Computed values

r2SCAN on HSE06 geometries gives a chromium atom occupying a magnesium lattice site in magnesium oxide (charge 0, spin 2, about D4h symmetry, nucleus: Cr with 6 O at 2.07 to 2.20 Å, part of the defect and with the most spin) (remark: transition-metal guests' couplings missed their lab check; the orbital term is left out, and may be large; in a test radical the isotropic part was over 25% off the all-electron value) an isotropic ⁵³Cr hyperfine coupling constant of 27.7 MHz and an axial part (A∥ − A_iso)/2 of the ⁵³Cr hyperfine tensor of 6.94 MHz.